Calculated properties

hafnium metal [P6₃/mmc, No. 194], 1/3[1̄1̄23](112̄2) slip by LDA on r2SCAN geometries (remark: not checked against measurements) => unstable stacking energy, atoms relaxed laterally as well as along the fault normal 912 mJ/m²
gold [Fm3̄m, No. 225], 1/2[110](001) slip by r2SCAN (remark: not checked against measurements) => unstable stacking fault energy γ_usf with relaxation only normal to the slip plane 249 mJ/m², normalized displacement at the GSFE curve maximum, with atoms relaxed only normal to the fault plane 0.5, maximum restoring stress, relaxation along the plane normal only 3.34 GPa